[DFT-PBEsol] SrIn4 in I4/m: D_calc = 6.62 g/cc, D(E_F) = 0.39 per eV per atom
[DFT (r2SCAN)] cesium lanthanum double tungstate (CsLaW2O8) in P-3m1: high-frequency dielectric constant = 2.67, lowest zone-centre optical mode frequency = 34 1/cm, highest zone-centre vibrational frequency including the LO shift = 986 1/cm
[r²SCAN+rVV10] KHSe in P4mm: formation energy = -0.77 eV/atom; vs measured: KHSe (R-3m): formation enthalpy = -35.9 kcal/mol (298 K)
[DFT (r2SCAN)] Li5Al3Si2P2 in P-4m2, temperature: 300, carriers: holes, doping: 19: electronic relative permittivity ε_el provided to AMSET = 9.5, ε_s (AMSET input) = 14.0, effective polar optical phonon energy ħω_po = 50 meV, input longitudinal modulus for the AMSET calculation = 130 GPa
[DFT (r2SCAN)] LaBiAl2O6 in R3: E_compound − E_competing phases = 34 meV/atom
[r²SCAN+rVV10] Ba6N3H2I in P-3m1: volume per atom = 26.1 Å3/atom
[DFT-PBEsol] NaBaPt2P2 in P-6m2: volume per atom = 21.5 Å3/atom
[DD-RSH-CAM with spin-orbit coupling] CsLiCl2 in P4/nmm: calculated bandgap = 8.80 eV